crystal & symmetry & theory & result & observed \\
\hline
Fe$_{5}$AlSi$_{2}$ & R$\bar{3}$m, #166 & r²SCAN & density 7.02 g/cm³; cohesive energy 4.74 eV/atom; states at Fermi level 0.635 per eV per atom & - \\
BaPtTe & P2$_{1}$3, #198 & r2SCAN+rVV10 & density 8.52 g/cm³; energy above competing phases 279 meV/atom; cohesive energy 4.75 eV/atom & - \\
ScNiAl & Cmcm, #63 & r²SCAN & density 4.71 g/cm³; energy above competing phases 24 meV/atom; cohesive energy 4.71 eV/atom; states at Fermi level 0.60 per eV per atom & - \\
CsSbO$_{2}$ & C2/c, #15 & r2SCAN+rVV10 & density 5.16 g/cm³; cohesive energy 4.00 eV/atom & - \\
SmSbTe & I4/mmm, #139 & r²SCAN & density 7.50 g/cm³; energy above competing phases 28 meV/atom; states at Fermi level 0.13 per eV per atom & - \\
Na$_{2}$WO$_{4}$ & Fddd, #70 & r²SCAN & density 4.62 g/cm³; energy above competing phases 46 meV/atom; cohesive energy 5.36 eV/atom & - \\
Th$_{4}$U$_{3}$Tc$_{3}$ & P6$_{3}$mc, #186 & r²SCAN & density 12.80 g/cm³; energy above competing phases 120 meV/atom; cohesive energy 5.95 eV/atom; states at Fermi level 1.31 per eV per atom & - \\
SiH$_{2}$Cl$_{2}$ & Cmc2$_{1}$, #36 & r2SCAN+D4 & density 1.50 g/cm³; energy above competing phases 5 meV/atom & - \\
FeSnF6 & P-1 & r2SCAN+U & density 4.36 g/cm³; energy above competing phases -55 meV/atom & - \\
LaTiO$_{3}$ & Imma, #74 & r²SCAN & density 6.31 g/cm³; cohesive energy 6.94 eV/atom; states at Fermi level 0.361 per eV per atom & - \\
HgBe$_{2}$CrF$_{6}$ & C2/m, #12 & r2SCAN+U & density 4.30 g/cm³ & - \\
Zr$_{2}$Pd$_{2}$GaSb & R3m, #160 & r²SCAN & density 7.94 g/cm³; energy above competing phases -45 meV/atom; cohesive energy 5.02 eV/atom & - \\
Tl$_{2}$GeBr$_{6}$ & Fm$\bar{3}$m, #225 & rev-vdW-DF2 & density 5.95 g/cm³; energy above competing phases 25 meV/atom & - \\
Rb3AgO2 & Ibam & r²SCAN & density 4.59 g/cm³; energy above competing phases 53 meV/atom; cohesive energy 2.76 eV/atom & - \\
HgI$_{2}$ & Pnma, #62 & r2SCAN+D4 & density 6.15 g/cm³ & HgI2 (α (red, tetragonal), P42/nmc): density 6.28 g/cm³ \\
BaAg$_{2}$SiTe$_{4}$ & I222, #23 & r2SCAN+rVV10 & density 5.88 g/cm³; cohesive energy 3.54 eV/atom; states at Fermi level 0.019 per eV per atom & - \\